{"compound": "YCuTeS", "space_group": "P3m1", "method": "r²SCAN+rVV10", "magnetic moment per atom [Bohr magnetons per atom]": 0.00}
{"compound": "BaLa5Ir3", "space_group": "C2/m", "method": "DFT (r2SCAN)", "largest atomic magnetic moment [μB]": 0.05, "saturation magnetic polarisation Js [T]": 0.00, "absolute spin polarisation at the Fermi level [%]": 0.00, "ferromagnetic stabilization energy relative to the lowest competing magnetic order [meV per magnetic atom]": -9}
{"compound": "strontium aluminum iridium sulfide (Sr2AlIrS5)", "space_group": "P21/c", "method": "DFT (r2SCAN)", "formation energy [eV atom⁻¹]": -1.54}
{"compound": "Mn2TiSe4", "space_group": "Cmmm", "method": "DFT (r2SCAN)", "remark": "not an altermagnet, but too close in energy to one to be ranked", "transport spin polarization for the optimal current direction [%]": 0.00, "max. AM spin splitting [eV]": 0.00, "mean altermagnetic band splitting [eV]": 0.000}
{"compound": "strontium cobalt nitride (Sr2Co2N3)", "space_group": "Pmmm", "method": "DFT (r2SCAN)", "calculated energy gap [eV]": 0.00}
{"compound": "rubidium cadmium arsenide (RbCdAs)", "space_group": "P4/nmm", "method": "r²SCAN+rVV10", "bulk modulus B [GPa]": 29}
{"compound": "Li2CoMn7Fe2W4O24", "space_group": "P1", "method": "r²SCAN+U", "remark": "the magnetic order is undecided", "magnetic moment per atom [Bohr magnetons per atom]": 0.70}
{"compound": "Fe4SnSe3S2", "space_group": "P4/nmm", "method": "r²SCAN+rVV10", "magnetic moment per atom [Bohr magnetons per atom]": 0.00}